{"compound": "AlSbSiSe", "space_group": "P3m1", "method": "MACE-MPA-0+D3(BJ) (machine-learned potential)", "formation energy [eV atom⁻¹]": -0.23}
{"compound": "CaBeSe₂", "space_group": "Cm", "method": "r²SCAN", "formation energy [eV atom⁻¹]": -1.42}
{"compound": "FeAu5", "space_group": "Cmmm", "method": "HSE", "formation energy [eV atom⁻¹]": -0.04}
{"compound": "Ge₅Sn", "space_group": "P2₁", "method": "PET-OMat-S (machine-learned potential)", "formation energy [eV atom⁻¹]": 0.14}
{"compound": "SrYAuSeTe2", "space_group": "Cmcm", "method": "r2SCAN+D3(BJ)-ATM", "formation energy [eV atom⁻¹]": -1.50}
{"compound": "CsZnCdBO₃Cl₂", "space_group": "R3", "method": "GGA-PBEsol", "formation energy [eV atom⁻¹]": -1.80}
{"compound": "Mg3Pt2Au", "space_group": "P4/mmm", "method": "r²SCAN", "formation energy [eV atom⁻¹]": -0.80}
{"compound": "CuAuZnSiSe₄", "space_group": "I-4", "method": "r2SCAN+SOC", "remark": "doubtful: it includes the strain energy of another functional's geometry", "formation energy [eV atom⁻¹]": -0.38}